First-principles data

At the DFT-PBEsol level, Y4CS3 (I4/mmm) shows a density of states within about 0.4 eV of the Fermi level of 0.290 states/eV per atom. At the DFT-PBEsol level, Y4Ga2O (I4/mmm, tetragonal) shows a density of states within about 0.4 eV of the Fermi level of 0.582 states/eV per atom. According to HSE12, Al substituting for Ge (5-fold site) in LaCuNiGe2 (Cmme) (1 in 12) has a density of states within about 0.4 eV of the Fermi level of 0.292 states/eV per atom. According to DFT (LDA), Sc3Pd2NiSn3 (P31m, trigonal) has a density of states within about 0.4 eV of the Fermi level of 0.411 states/eV per atom.